Formula  Space group  Method  Formation energy per atom [eV atom⁻¹]
K₂NiP₂  Cmcm  DFT-r2SCAN  -0.58
Ca₂Pt₂In  C2/c  DFT-r2SCAN  -0.99
BaHf₂Se₄  P2/m  r2SCAN+rVV10  -1.67
Pt₃Sb₂  Ibam  DFT-r2SCAN  -0.38
KBa₄Nb₃S₁₂  P1̄  r2SCAN+rVV10  -1.72
Lu(H2PO2)3  C2/m  DFT-r2SCAN  -1.59
Cs₄CuAgP₂  C2/m  DFT-r2SCAN  -0.41
TlBa₂TaO₆  Fm3̄m  DFT-HSE06  -2.48
La₆PbBi  Fm3̄m  DFT-r2SCAN  -0.55
HgZn4O5  C2/c  DFT-r2SCAN  -1.36
HgInGaSe₂  Pmn2₁  r2SCAN+rVV10  -0.47
NbNi₄Ga₄  P6₃/mmc  DFT-r2SCAN  -0.41